Computed values

- Co(0001) with 1 ML of H in fcc hollow sites, (dimethylamino)trimethylsilane adsorbed, in-plane cell area 0.84 nm²: optB88-vdW//r2SCAN+rVV10 (remark: not checked against measurements) non-dissociative adsorption energy (negative if bound) -0.77 eV
- amorphous TiO2 with 4.1 OH per nm², HfCl4 adsorbed on a full inhibitor layer of butanethiol (bound by BuSH + OH* → C4H9S* + H2O; 2.7 per nm²), less one molecule per cell,, 1.46 nm² cell: HSE06-D3(BJ)//r2SCAN+rVV10 (remark: not checked against measurements; one patch of a glass that a learned potential made) non-dissociative adsorption energy (negative if bound) -2.26 eV